Computed values

r²SCAN+rVV10 with HSE06 band edges run on ordered BaSe0.5S0.5 in R-3m, vacant sulfur site (remark: further charges may be stable) finished: emission width at 300 K (hole capture at charge +1) = 0.41 eV
r2SCAN run on Sc2InSe4 in Cmcm, (001) face, terminated by a half layer of InSe, with Se beneath finished: surface energy = 0.30 J/m2
r2SCAN run on Ho2Zn17 in R-3m, (0001) face, terminated by 3 Zn, with 3 Zn and 3 Zn beneath and, on the other side, Zn-terminated, with Ho2Zn6 beneath finished: mean surface energy = 1.27 J/m², mean tensile surface stress averaged over directions = 1.8 N/m
r2SCAN run on ZrGeTe in P4/nmm, neutral vacant germanium site, Ge-rich finished: formation energy = 1.81 eV
HSE06 run on scheelite CaWO4, hydrogen interstitial finished: transition level above valence band (+1/0) = 4.15 eV, transition level below conduction band (+1/0) = 1.54 eV, transition level above valence band (0/-1) = 4.41 eV, transition level below conduction band (0/-1) = 1.28 eV
r²SCAN with HSE06 band edges run on ordered Sr0.5Ca0.5F2 in R-3m, vacant fluorine site, site 6c at 0 0 0.13 finished: transition level above valence band (+1/0) = 7.52 eV, transition level below conduction band (+1/0) = 1.52 eV, transition level above valence band (0/-1) = 8.48 eV, transition level below conduction band (0/-1) = 0.56 eV
r²SCAN+rVV10 with HSE06 band edges run on α-TiNBr in Pmmn, native bromine interstitial finished: transition level above valence band (+1/-1) = 1.09 eV, transition level below conduction band (+1/-1) = 0.51 eV
r²SCAN with HSE06 band edges run on Hg2ZnS3 in Cmc21, interstitial S, in the growth that favours it most finished: formation energy with Fermi level in mid gap = 1.44 eV